Calculated properties

GGA-PBEsol gives CaLa2SiO6 in R-3, no. 148 a heat of formation of -3.24 eV per atom.
r²SCAN predicts that AgHg2ScSe4 in I-42m has a heat of formation of -0.69 eV per atom.
PET-OMat-S (machine-learned potential) gives MgZnMo2N4 in P-3m1, no. 164 a heat of formation of -0.60 eV per atom.
GGA-PBEsol gives MgScZnNi in F-43m, no. 216 a heat of formation of -0.29 eV per atom.
r²SCAN predicts that RbK3Ag4Se4 in I4mm, no. 107 has a heat of formation of -0.79 eV per atom.
r²SCAN gives VB3 in C2/m, no. 12 a heat of formation of -0.55 eV per atom.
rSCAN predicts that B6C in R-3m, no. 166 (remark: doubtful: it includes the strain energy of another functional's geometry) has a heat of formation of -0.06 eV per atom.
r²SCAN gives ZrV2N3 in P4/mmm, no. 123 a heat of formation of -1.38 eV per atom.
SOGGA11 predicts that lithium gallium telluride (LiGaTe2) in P3m1, no. 156 (remark: doubtful: it includes the strain energy of another functional's geometry) has a heat of formation of -0.40 eV per atom.
LAK predicts that K2ThIBr5 in Cm, no. 8 (remark: doubtful: it includes the strain energy of another functional's geometry) has a heat of formation of -2.10 eV per atom.
HSE predicts that HfNi4Ga in Cmmm, no. 65 has a heat of formation of -0.37 eV per atom.
PET-MAD-S 1.6 (machine-learned potential) predicts that Ba2MgSb2 in P-3m1, no. 164 has a heat of formation of -0.85 eV per atom.
GAM predicts that V2CrMoPt8 in Fmmm, no. 69 (remark: not the ground state; doubtful) has a heat of formation of -0.31 eV per atom.
r²SCAN predicts that MgCd2Zn3Se6 in Cm, no. 8 has a heat of formation of -0.90 eV per atom.
DFT-LDA predicts that Hf2RhCu3 in P4mm, no. 99 (remark: doubtful: it includes the strain energy of another functional's geometry) has a heat of formation of -0.36 eV per atom.
WC predicts that Sn5Se3Te2 in Immm has a heat of formation of -0.41 eV per atom.